Sr2Cu4Ga3Sn (P-4m2) by r2SCAN+SOC => density of states within about 0.4 eV of the Fermi level 0.418 states/eV per atom
Ba3Ir4Ge16 (Fmmm) by optPBE-vdW => density of states within about 0.4 eV of the Fermi level 0.443 states/eV per atom
VIr2Te6 (C2/m) by DFT-PBEsol => density of states within about 0.4 eV of the Fermi level 0.528 states/eV per atom, spin polarisation near the Fermi level 26.42 %, largest spin moment on one atom 1.337 μB
PtCoO2 (R-3m), Au substitutional on Co, 1 of 7 replaced by DFT-PBEsol => density of states within about 0.4 eV of the Fermi level 0.403 states/eV per atom, spin polarisation near the Fermi level 6.03 %, net spin moment of the cell 1.468 μB, largest spin moment on one atom 0.445 μB
TiCoSn (P63/mmc), neutral Co vacancy, 36-atom cell by AM05 => density of states within about 0.4 eV of the Fermi level 0.919 states/eV per atom
Au2In3 (P-3m1) by DFT-r2SCAN => density of states within about 0.4 eV of the Fermi level 0.353 states/eV per atom
NbMo3S7Se (Cm), neutral missing S atom (site 2 of 7), 24 atoms/cell by GFN1-xTB (tight binding) => density of states within about 0.4 eV of the Fermi level 0.468 states/eV per atom
In3N2As (Cm), neutral missing In atom (site 6 of 6), 36 atoms/cell by DFT-PBEsol => density of states within about 0.4 eV of the Fermi level 0.132 states/eV per atom
Ti2V2W3 (R-3m), neutral missing Ti atom, 28 atoms/cell by SOGGA => density of states within about 0.4 eV of the Fermi level 1.253 states/eV per atom
HfRh2Ga (P4/mmm), Au substituting for Rh, 1 in 16 by r2SCAN+SOC => density of states within about 0.4 eV of the Fermi level 0.501 states/eV per atom
Heusler MnCo2Ge, Ag substitutional on Ge, 1 of 8 replaced by DFT-PBEsol => density of states within about 0.4 eV of the Fermi level 0.485 states/eV per atom, spin polarisation near the Fermi level 56.07 %, net spin moment of the cell 37.14 μB, largest spin moment on one atom 2.981 μB
Ta5Ru6Pt (C2/m), neutral missing Ta atom (site 2 of 3), 24 atoms/cell by LAK => density of states within about 0.4 eV of the Fermi level 0.545 states/eV per atom
Ba2SrZn (P4/mmm), neutral Sr-on-Ba antisite, 32-atom cell by DFT-PBEsol => density of states within about 0.4 eV of the Fermi level 1.111 states/eV per atom
Sr2Au3Ga6 (P31m), neutral missing Ga atom (4-fold site), 33 atoms/cell by DFT-PBEsol => density of states within about 0.4 eV of the Fermi level 0.435 states/eV per atom
AlB2 (P6/mmm), O substitutional on B, 2.08% O substitution by vdW-DF2 => density of states within about 0.4 eV of the Fermi level 0.122 states/eV per atom
Ru2CoAl3 (P4/nmm), neutral C interstitial, 24-atom cell by DFT-PBEsol => density of states within about 0.4 eV of the Fermi level 0.448 states/eV per atom